rhombohedral Ca3Y5Se8 (calcium yttrium selenide) (R-3m) was studied in r2SCAN, where its number of 4d electrons per yttrium atom in filled states equals 2.2, its number of 4p electrons per selenium atom in filled states equals 4.9 and its normalized first moment of the occupied Se 4p projected density of states about EF equals -4.98 eV.
Within r2SCAN, trigonal intermetallic Ta3Mn8In (P3m1) is found to have a rigidity modulus of 96.5 GPa, a modulus of elasticity of 221 GPa, a lateral contraction ratio ν of 0.15, a density ρ of 10.6 g cm⁻³, a bulk modulus of elasticity of 104 GPa and an A^U of 0.04.
Within r2SCAN+U, tetragonal Sr2MnAsO6 (I4/m) is found to have a K0 of 156 GPa.
rhombohedral intermetallic Mg2Ni3Cu (R-3m) was studied in r2SCAN, where its ρλ product along the least favorable axis equals 10.3 ×10⁻¹⁶ Ω m².